Simulation summary

r2SCAN+rVV10 shifted to the HSE06 gap run on Na2BaS2 (P-3m1) finished: ordinary refractive index at 589 nm = 2.05, refractive index for 589 nm light polarised parallel to the c-axis = 2.04
r2SCAN+rVV10 run on K2Th2SnTe6 (C2/m) finished: mean Bader basin volume V_Bader of K = 23.0 Å3, mean Bader basin volume V_Bader of Th = 24.2 Å3, mean Bader basin volume V_Bader of Sn = 26.1 Å3, mean Bader basin volume V_Bader of Te = 51.5 Å3
r2SCAN+rVV10 run on CaLaRh (R-3m, No. 166) finished: absolute value of the nuclear quadrupole coupling constant of lanthanum = 12.2 MHz, maximum lanthanum nuclear quadrupole resonance (NQR) frequency = 2.61 MHz, Vzz(Rh) = -2.89 ×10²¹ V/m², asymmetry parameter η of the Rh EFG tensor = 0.00
r2SCAN+rVV10 run on La5Zn2O2 (Ima2, No. 46) finished: volume per atom = 26.0 Å³ per atom